Compound  Space group  System  Theory  Remark  Result  measured
A15 V₃Pb  Pm-3n  uniaxial strain ∥ [111]: +0.8%  GGA-PBE  -  density of states within about 0.2 eV of the Fermi energy 1.350 states/eV per atom; strain energy -0.034 meV/atom; applied uniaxial stress (σ > 0 for tension) 0.048 GPa  -
tetragonal Ba1 Fe2 S4  I4/m  uniaxial strain ∥ [001]: -0.5%  LDA  doubtful: the average over energy may be far from the value at the Fermi level itself, and can even change the other way  density of states within about 0.2 eV of the Fermi energy 0.607 states/eV per atom  -
CoNiAl2  P4/mmm  -1.2% biaxial strain in the (100) plane  GGA-PBE  -  density of states within about 0.2 eV of the Fermi energy 0.597 states/eV per atom; mean Fermi speed 3.663 10⁵ m/s  -
Re2VS4Se2  -  sheet, +2% biaxial strain in its plane  GGA-PBEsol  -  density of states within about 0.2 eV of the Fermi energy 0.323 states/eV per atom; strain energy 8.703 meV/atom; mean in-plane 2D stress (positive = tensile) 2.508 N/m  -
orthorhombic Ag1 Au1 Sn2  Pmma  -  GGA-PBEsol  -  density of states within about 0.2 eV of the Fermi energy 0.341 states/eV per atom  -
rhombohedral N4 Nb1 Ta2 Ti1  R3m  at p = 4 GPa  r²SCAN  -  density of states within about 0.2 eV of the Fermi energy 0.412 states/eV per atom  -
SmSbTe  P4/nmm  +0.75% shear strain between [110] and [001]  GGA-PBEsol  -  density of states within about 0.2 eV of the Fermi energy 3.119 states/eV per atom; spin polarization near the Fermi level 84.74 %; largest local spin magnetic moment μ_spin 5.313 Bohr magnetons; strain energy 0.071 meV/atom; shear stress τ 0.117 GPa  -
Si7C  Cm  -  GGA-PBEsol  -  density of states within about 0.2 eV of the Fermi energy 0.108 states/eV per atom  -
cubic Al2 Co1 Pt1  Fm-3m  -  LDA  -  density of states within about 0.2 eV of the Fermi energy 0.626 states/eV per atom; mean Fermi speed 4.118 10⁵ m/s; spin polarization near the Fermi level -27.66 %; c11 200.0 GPa; c12 206.5 GPa; c44 114.1 GPa  -
orthorhombic ordered CoGe₀.₅Si₀.₅  Pmn2₁  -  revPBE  -  density of states within about 0.2 eV of the Fermi energy 0.511 states/eV per atom; spin polarization near the Fermi level -24.85 %; largest local spin magnetic moment μ_spin 0.314 Bohr magnetons  -
titanium trifluoride (TiF₃)  -  two-dimensional structure  GGA-PBEsol  -  density of states within about 0.2 eV of the Fermi energy 1.024 states/eV per atom; spin polarization near the Fermi level 100 %; largest local spin magnetic moment μ_spin 0.814 Bohr magnetons  -
orthorhombic As1 Co1 Pd1 Sb1  Pmm2  -2.4% equibiaxial strain in (001)  GGA-PBEsol  -  density of states within about 0.2 eV of the Fermi energy 0.551 states/eV per atom; strain energy 10.46 meV/atom; average in-plane stress (tensile positive) -4.182 GPa  -
NbWTe4  -  sheet, +3% uniaxial strain along a shortest lattice vector  GGA-PBEsol  doubtful: the average over energy may be far from the value at the Fermi level itself, and can even change the other way  density of states within about 0.2 eV of the Fermi energy 0.683 states/eV per atom  -
tetragonal Ca1 O6 Pb1 Ru2  I-42m  -  GGA-PBEsol  -  density of states within about 0.2 eV of the Fermi energy 0.657 states/eV per atom; spin polarization near the Fermi level -31.62 %; largest local spin magnetic moment μ_spin 1.000 Bohr magnetons  -
TiTa2Si6  C222  -  PW91  -  density of states within about 0.2 eV of the Fermi energy 0.243 states/eV per atom  -
Ba2RuNbO6  P4/mmm  -1.5% biaxial strain in the (110) plane  GGA-PBEsol  -  density of states within about 0.2 eV of the Fermi energy 0.326 states/eV per atom; spin polarization near the Fermi level -16.64 %; largest local spin magnetic moment μ_spin 0.564 Bohr magnetons; strain energy 6.979 meV/atom; average in-plane stress (tensile positive) -5.548 GPa  -
monoclinic ordered Ni₂In₁.₅Al₁.₅  P2/m  -  GGA-PBEsol  -  density of states within about 0.2 eV of the Fermi energy 0.317 states/eV per atom  -
cubic perovskite BaRuO3  Pm-3m  -  GGA-PBEsol  -  density of states within about 0.2 eV of the Fermi energy 0.677 states/eV per atom; spin polarization near the Fermi level 3.70 %; largest local spin magnetic moment μ_spin 0.648 Bohr magnetons  -
orthorhombic Cu2 Mn1 Sn1  Cmcm  -1.5% equibiaxial strain in (100)  WC  -  density of states within about 0.2 eV of the Fermi energy 0.509 states/eV per atom; spin polarization near the Fermi level -27.34 %; largest local spin magnetic moment μ_spin 3.417 Bohr magnetons  unstrained Cu2 Mn1 Sn1 (Heusler, Fm-3m): ordered moment = 4.1 μB (for Mn)
trigonal As2 B1 In2 N1  P3m1  at p = 4.5 GPa  r²SCAN+rVV10  -  density of states within about 0.2 eV of the Fermi energy 0.239 states/eV per atom  -
KTiSe2  R3m  -  GGA-PBEsol  -  density of states within about 0.2 eV of the Fermi energy 0.493 states/eV per atom; mean Fermi speed 2.122 10⁵ m/s; spin polarization near the Fermi level 38.17 %; largest local spin magnetic moment μ_spin 0.706 Bohr magnetons  -
trigonal germanium diselenide (GeSe₂)  P-3m1  -  PBE+D3(BJ)  -  density of states within about 0.2 eV of the Fermi energy 0.287 states/eV per atom; mean Fermi speed 3.297 10⁵ m/s; Hill shear modulus 17.63 GPa; Hill-averaged Young's modulus 45.47 GPa; c11 107.8 GPa; c12 40.19 GPa  GeSe2 (amorphous): shear modulus = 10 GPa, Young's modulus = 27.5 GPa
orthorhombic Mo1 Si4 Ti2 V1  Pmm2  -3% equibiaxial strain in (010)  GGA-PBE  -  density of states within about 0.2 eV of the Fermi energy 0.570 states/eV per atom; strain energy 21.36 meV/atom; average in-plane stress (tensile positive) -8.355 GPa  -
rhombohedral Ag1 Hf1 S2  R3m  -  GGA-PBE  -  density of states within about 0.2 eV of the Fermi energy 0.409 states/eV per atom; mean Fermi speed 4.886 10⁵ m/s  -
orthorhombic C1 Mo2 N3 Ti2  Imm2  [001], [100] shear strain component = +2.25%  r²SCAN  -  density of states within about 0.2 eV of the Fermi energy 0.347 states/eV per atom; strain energy 2.770 meV/atom; shear stress τ 3.961 GPa  -
Sn2Si3CGe4  R3m  -1.5% biaxial strain in the (0001) plane  GGA-PBEsol  -  density of states within about 0.2 eV of the Fermi energy 0.111 states/eV per atom; strain energy 4.927 meV/atom; average in-plane stress (tensile positive) -2.480 GPa  -
AgSb2Au  Cmmm  -  GGA-PBE  -  density of states within about 0.2 eV of the Fermi energy 0.402 states/eV per atom; mean Fermi speed 11.69 10⁵ m/s  -
trigonal Si2 Sn2 Sr1  P-3m1  -  GGA-PBEsol  -  density of states within about 0.2 eV of the Fermi energy 0.262 states/eV per atom; unscreened plasma energy averaged over polarisation directions 4.039 eV; mean ρ_0 × λ over crystal directions 25.72 10⁻¹⁶ Ω m²; in-plane ρ_0 × λ (⊥ c) 20.02 10⁻¹⁶ Ω m²  -
hexagonal Sc6 Te2 Ti1  P-62m  using the Sc₆NiTe₂ cell parameters  LDA  -  density of states within about 0.2 eV of the Fermi energy 1.275 states/eV per atom; largest local spin magnetic moment μ_spin 0.055 Bohr magnetons  -
cubic Li1 Pt1 Si1  F-43m  -  rVV10  -  density of states within about 0.2 eV of the Fermi energy 0.444 states/eV per atom; mean Fermi speed 8.221 10⁵ m/s  -
monoclinic ordered Si₀.₅Ge₀.₁₂₅Sn₀.₃₇₅  Cm  -  vdW-DF-cx  -  density of states within about 0.2 eV of the Fermi energy 0.030 states/eV per atom  -
rhombohedral Al1 P1 Se3  R-3  using the FePSe₃ cell parameters  rev-vdW-DF2  doubtful: it relaxed to a cell whose proportions differ from the given one's by over 8%  density of states within about 0.2 eV of the Fermi energy 0.387 states/eV per atom  -